1. Ge6Se2Te3S (space group C2): SevenNet-l3i5 (machine-learned potential) E_form -0.15 eV/atom
2. Cu2ZnBr4 (space group P-42m), 4.5 GPa: HISS theoretical direct band gap 3.548 eV